| compound | system | theory | remark | result |
|---|---|---|---|---|
| isolated Sn⁰–Hf⁰ atom pair | lowest electronic state found, relative to the separate atoms | scalar-relativistic PBE0 | not checked against measurements | interatomic potential energy U(r) at r = 0.4 Å 7986.9 eV; interatomic potential energy U(r) at r = 0.45 Å 5495.2 eV; interatomic potential energy U(r) at r = 0.5 Å 3889.0 eV; interatomic potential energy U(r) at r = 0.6 Å 2103.9 eV; interatomic potential energy U(r) at r = 0.7 Å 1203.3 eV; interatomic potential energy U(r) at r = 0.8 Å 706.7 eV |
| isolated Y⁰–Nb⁰ atom pair | lowest electronic state found, relative to the separate atoms | scalar-relativistic PBE0 | not checked against measurements | interatomic potential energy U(r) at r = 0.3 Å 9815.3 eV; interatomic potential energy U(r) at r = 0.4 Å 4663.4 eV; interatomic potential energy U(r) at r = 0.45 Å 3340.6 eV; interatomic potential energy U(r) at r = 0.5 Å 2383.0 eV; interatomic potential energy U(r) at r = 0.6 Å 1311.3 eV; interatomic potential energy U(r) at r = 0.7 Å 786.6 eV |
| isolated Be⁰–Tc⁰ atom pair | lowest electronic state found, relative to the separate atoms | scalar-relativistic r2SCAN | not checked against measurements | interatomic potential energy U(r) at r = 0.35 Å 1028.2 eV; interatomic potential energy U(r) at r = 0.4 Å 723.3 eV; interatomic potential energy U(r) at r = 0.45 Å 520.8 eV; interatomic potential energy U(r) at r = 0.5 Å 383.9 eV; interatomic potential energy U(r) at r = 0.6 Å 221.1 eV |
| isolated Sr⁰–Sr⁰ atom pair | lowest electronic state found, relative to the separate atoms | scalar-relativistic LDA | not checked against measurements | interatomic potential energy U(r) at r = 3.5 Å 0.207 eV; interatomic potential energy U(r) at r = 3.75 Å -0.063 eV; interatomic potential energy U(r) at r = 4 Å -0.200 eV |
| isolated Sc⁰–Hf⁰ atom pair | lowest electronic state found, relative to the separate atoms | scalar-relativistic PBE0 | not checked against measurements | interatomic potential energy U(r) at r = 0.3 Å 8564.1 eV; interatomic potential energy U(r) at r = 0.35 Å 5704.5 eV; interatomic potential energy U(r) at r = 0.4 Å 3901.9 eV; interatomic potential energy U(r) at r = 0.45 Å 2715.8 eV; interatomic potential energy U(r) at r = 0.5 Å 1936.5 eV; interatomic potential energy U(r) at r = 0.6 Å 1057.0 eV |
| isolated Cr⁰–La⁰ atom pair | lowest electronic state found, relative to the separate atoms | scalar-relativistic Hartree-Fock | not checked against measurements | interatomic potential energy U(r) at r = 1.3 Å 45.55 eV; interatomic potential energy U(r) at r = 1.4 Å 30.85 eV; interatomic potential energy U(r) at r = 1.5 Å 21.39 eV; interatomic potential energy U(r) at r = 1.6 Å 15.13 eV; interatomic potential energy U(r) at r = 1.8 Å 7.687 eV; interatomic potential energy U(r) at r = 2 Å 4.097 eV |
| isolated Sn⁰–W⁰ atom pair | lowest electronic state found, relative to the separate atoms | scalar-relativistic ωB97M-V | not checked against measurements | interatomic potential energy U(r) at r = 0.4 Å 8156.8 eV; interatomic potential energy U(r) at r = 0.45 Å 5627.6 eV; interatomic potential energy U(r) at r = 0.5 Å 4002.6 eV; interatomic potential energy U(r) at r = 0.6 Å 2179.6 eV; interatomic potential energy U(r) at r = 0.7 Å 1247.9 eV; interatomic potential energy U(r) at r = 0.8 Å 733.0 eV |
| isolated Sc⁰–Ir⁰ atom pair | lowest electronic state found, relative to the separate atoms | scalar-relativistic LDA | not checked against measurements | interatomic potential energy U(r) at r = 0.7 Å 660.8 eV; interatomic potential energy U(r) at r = 0.8 Å 377.6 eV; interatomic potential energy U(r) at r = 0.9 Å 219.6 eV |
| an isolated pair of neutral Ti and Bi atoms | lowest electronic state found, relative to the separate atoms | scalar-relativistic CCSD(T) | not checked against measurements | interatomic potential energy U(r) at r = 0.45 Å 3328.4 eV; interatomic potential energy U(r) at r = 0.5 Å 2432.0 eV; interatomic potential energy U(r) at r = 0.6 Å 1360.9 eV; interatomic potential energy U(r) at r = 0.7 Å 786.4 eV; interatomic potential energy U(r) at r = 0.8 Å 478.1 eV; interatomic potential energy U(r) at r = 0.9 Å 304.9 eV |
| an isolated pair of neutral Y and Pd atoms | lowest electronic state found, relative to the separate atoms | scalar-relativistic MP2 | not checked against measurements | interatomic potential energy U(r) at r = 0.9 Å 316.3 eV; interatomic potential energy U(r) at r = 1 Å 190.2 eV; interatomic potential energy U(r) at r = 1.1 Å 116.1 eV; interatomic potential energy U(r) at r = 1.2 Å 71.12 eV; interatomic potential energy U(r) at r = 1.3 Å 43.19 eV; interatomic potential energy U(r) at r = 1.4 Å 25.46 eV |
| isolated Kr⁰–Pd⁰ atom pair | lowest electronic state found, relative to the separate atoms | scalar-relativistic ωB97M-V | not checked against measurements | interatomic potential energy U(r) at r = 1.3 Å 48.33 eV; interatomic potential energy U(r) at r = 1.4 Å 31.23 eV; interatomic potential energy U(r) at r = 1.5 Å 20.11 eV; interatomic potential energy U(r) at r = 1.6 Å 12.81 eV; interatomic potential energy U(r) at r = 1.8 Å 4.915 eV; interatomic potential energy U(r) at r = 2 Å 1.651 eV |
| isolated Sb⁰–W⁰ atom pair | lowest electronic state found, relative to the separate atoms | scalar-relativistic LDA | not checked against measurements; lacks spin-orbit coupling, which matters here | interatomic potential energy U(r) at r = 1.1 Å 184.5 eV; interatomic potential energy U(r) at r = 1.2 Å 120.2 eV; interatomic potential energy U(r) at r = 1.3 Å 78.64 eV; interatomic potential energy U(r) at r = 1.4 Å 51.26 eV; interatomic potential energy U(r) at r = 1.5 Å 33.04 eV; interatomic potential energy U(r) at r = 1.6 Å 20.27 eV |
| isolated Ca⁰–Co⁰ atom pair | lowest electronic state found, relative to the separate atoms | scalar-relativistic r2SCAN | not checked against measurements | interatomic potential energy U(r) at r = 0.5 Å 1018.7 eV; interatomic potential energy U(r) at r = 0.6 Å 534.3 eV; interatomic potential energy U(r) at r = 0.7 Å 287.1 eV |
| isolated Sn⁰–Ba⁰ atom pair | lowest electronic state found, relative to the separate atoms | scalar-relativistic ωB97M-V | not checked against measurements | interatomic potential energy U(r) at r = 0.8 Å 773.4 eV; interatomic potential energy U(r) at r = 0.9 Å 492.5 eV; interatomic potential energy U(r) at r = 1 Å 316.1 eV; interatomic potential energy U(r) at r = 1.1 Å 208.3 eV; interatomic potential energy U(r) at r = 1.2 Å 141.3 eV; interatomic potential energy U(r) at r = 1.3 Å 97.97 eV |
| isolated Si⁰–Ge⁰ atom pair | lowest electronic state found, relative to the separate atoms | scalar-relativistic MP2 | not checked against measurements | interatomic potential energy U(r) at r = 0.5 Å 889.1 eV; interatomic potential energy U(r) at r = 0.6 Å 509.9 eV; interatomic potential energy U(r) at r = 0.7 Å 289.2 eV; interatomic potential energy U(r) at r = 0.8 Å 169.6 eV; interatomic potential energy U(r) at r = 0.9 Å 104.2 eV; interatomic potential energy U(r) at r = 1 Å 66.55 eV |
| isolated Lu⁰–Hf⁰ atom pair | lowest electronic state found, relative to the separate atoms | scalar-relativistic r2SCAN | not checked against measurements; lacks spin-orbit coupling, which matters here | interatomic potential energy U(r) at r = 1.1 Å 153.6 eV; interatomic potential energy U(r) at r = 1.2 Å 95.29 eV; interatomic potential energy U(r) at r = 1.3 Å 59.80 eV; interatomic potential energy U(r) at r = 1.4 Å 37.86 eV; interatomic potential energy U(r) at r = 1.5 Å 23.89 eV; interatomic potential energy U(r) at r = 1.6 Å 14.92 eV |